Zr₂Co₂Ag [Immm], (001) biaxial strain, ε = -0.75%
functional: PET-OMat-S (machine-learned potential)
remark: without LO-TO splitting
highest-frequency Γ mode without LO–TO splitting: 269 cm-1

eta-AuSn₄ [Ccce], uniaxially strained by -0.8% along [100]
functional: DFT (PBEsol)
remark: without LO-TO splitting
highest-frequency Γ mode without LO–TO splitting: 141 cm-1